Simulation summary

Cu2Zn2Al4Te9 (No. 5) by r2SCAN+rVV10 => energy of formation -0.47 eV/atom